{"formula": "L12 SnNi₃", "xc": "PBEsol+DMFT", "largest long-lived d-shell local moment in the paramagnetic state [μB]": 0.086, "maximum equal-time d-shell moment [μB]": 0.985, "mass enhancement m*/m": 1.591}
{"formula": "Ir7Cd", "sg": "Fm-3m", "xc": "LDA (VWN)", "remark": "doubtful", "electronic density of states near the Fermi level (within about 0.2 eV) [states/eV per atom]": 0.818}
{"formula": "In₂PBi", "sg": "I-42d", "xc": "DFT (r2SCAN)", "c44 [GPa]": 32.88, "Poisson's ratio νH in the Hill approximation": 0.289, "longitudinal sound speed in the polycrystalline material [km/s]": 3.622, "isotropic aggregate VS [km/s]": 1.974, "θD^el [K]": 207.8}
{"formula": "ordered Nb₀.₅Ta₀.₅Mo₂", "sg": "Cmmm", "xc": "hybrid DFT (HSE06)", "remark": "without LO-TO splitting", "top zone-centre optical mode [1/cm]": 290}